Calculated properties

Compound, Symmetry, Case, Method, Remark, Result
TiSi, Pnma, Co on Si's site, DFT-r2SCAN, not checked against measurements, "Co impurity formation energy, referenced to bulk Co and bulk Si 1.32 eV"
RhAl, No. 221, "Zn replacing Rh, chemical-potential range limited by precipitation of the pure elements or by vacancies forming spontaneously, without other compounds as competing phases", optB86b-vdW on r2SCAN geometries, not checked against measurements, dissolution energy of Zn from bulk Zn (Rh-rich) 2.57 eV; dissolution energy of Zn from bulk Zn (Al-rich) 0.84 eV
Mo3Si, Pm-3n, Re on Mo's site, RPBE on r2SCAN geometries, not checked against measurements, "Re impurity formation energy, referenced to bulk Re and bulk Mo 0.45 eV"
NbC, No. 225, "interstitial F atom, most stable configuration, F on the site of a displaced C atom, 6 Nb and 4 C neighboring F, host C left off lattice positions, relative to F₂ gas", DFT-r2SCAN, "not checked against measurements; the defect's cell may have distorted, which slightly raises its energy", energy of solution ΔE_sol (ZPE not included) 1.25 eV; ZPE-corrected solution energy 1.27 eV
an extra V atom in amorphous Si3N4, -, "charge +4, Fermi level at mid-gap, mean over cells' lowest sites", r2SCAN+rVV10 on r2SCAN geometries, not checked against measurements; a learned potential made the glass; charge or spin leaves the guest in some cells; the guest binds to a flaw of the glass in some cells, solution energy referenced to bulk V 4.51 eV; insertion energy relative to an isolated V atom -0.40 eV
amorphous La2Si2O7, -, "one He atom, at one cell's lowest site, centred 2.62 Å from the nearest atom of the undisturbed glass, closest contact He to O 2.63 Å", rev-vdW-DF2 on r2SCAN+rVV10 geometries, not checked against measurements; a learned potential made the glass, incorporation energy relative to the isolated gas species (negative if bound) 0.05 eV
TiSi₂, No. 63, "V_Si–S complex, most stable of the nonequivalent Si vacancy sites, S with 8 Si and 4 Ti neighbors, including vacancy formation, S and Si chemical potentials set by S₂ gas and pure Si", RPBE on rescaled r2SCAN geometries, not checked against measurements, energy of solution ΔE_sol (ZPE not included) 0.58 eV; ΔE_sol (with r2SCAN ZPE correction) 0.60 eV
Ni₂Al₃, No. 164, "interstitial Cl atom, ground-state site, Cl source gas: Cl₂", PBEsol on rescaled r2SCAN geometries, "not checked against measurements; the lowest interstitial has a host atom off its site, which may take a high barrier to reach; in the undisturbed crystal it would dissolve less, bind to vacancies much more strongly and perhaps move faster", energy of solution ΔE_sol (ZPE not included) 1.67 eV; ΔE_sol (with r2SCAN ZPE correction) 1.69 eV
WC, No. 187, Ti replacing W, optB86b-vdW on r2SCAN geometries, not checked against measurements; may not be converged with the cell's size, "Ti impurity formation energy, referenced to bulk Ti and bulk W 0.07 eV"
Ti₅Si₃, No. 193, "interstitial Cl atom, minimum-energy position, CN = 6 (Cl–Ti), via dissociation of HCl into dissolved Cl and free H₂", RPBE on rescaled r2SCAN geometries, not checked against measurements, energy of solution ΔE_sol (ZPE not included) -0.14 eV; ΔE_sol (with r2SCAN ZPE correction) -0.13 eV
Al, No. 225, La on a lattice site, optB86b-vdW on r2SCAN geometries, not checked against measurements, solution energy of La relative to bulk La 0.58 eV
HfC, No. 225, "Os replacing Hf, chemical-potential range limited by precipitation of the pure elements or by vacancies forming spontaneously, without other compounds as competing phases", RPBE on r2SCAN geometries, not checked against measurements, dissolution energy of Os from bulk Os (Hf-rich) 3.39 eV; dissolution energy of Os from bulk Os (C-rich) 2.27 eV
Ni₃Al, No. 221, "V_Al–N complex, N coordinated to 5 Ni, one Ni atom shifted from its own site onto the Al sublattice, vacancy formation energy included, N referenced to N₂ gas and removed Al to elemental Al", DFT-r2SCAN, "not checked against measurements; run without spin, though r2SCAN would give the crystal moments", energy of solution ΔE_sol (ZPE not included) 3.20 eV; ZPE-corrected solution energy 3.24 eV
vitreous Hf₂Si₂O₅N₂, -, "one triplet O2 molecule, lowest-energy interstitial site of one cell, centre 2.63 Å from the nearest pristine host atom, shortest nonbonded contact O···O 2.66 Å", PBE0-D3(BJ) on r2SCAN+rVV10 geometries, not checked against measurements; a learned potential made the glass; the search can miss sites where the gas takes an electron or reacts, incorporation energy relative to the isolated gas species (negative if bound) 0.07 eV
Fe interstitial in a-InGaZnO₄, -, "q = +3, EF = Eg/2 above the VBM, average of the lowest-energy sites of all cells", DD-PBE0 on r2SCAN geometries, not checked against measurements; a learned potential made the glass, insertion energy relative to an isolated Fe atom -7.37 eV
NiSi₂, No. 225, Ti replacing Ni, DFT-r2SCAN, not checked against measurements, "Ti impurity formation energy, referenced to bulk Ti and bulk Ni 2.01 eV"